Within PBE0, Ra$_{2}$LuTaO$_{6}$ [P$\bar{3}$m1] is found to have a calculated smallest direct gap of 5.76 eV, a bandgap calculated with spin–orbit coupling (SOC) of 5.65 eV, a crystal density of 9.53 g/cm³ and an energy above the convex hull of competing phases of 47 meV atom⁻¹.
BiInS$_{2}$ [P6$_{3}$/mmc] was studied in optB86b-vdW, where its E$_{f}$ equals -0.41 eV atom⁻¹.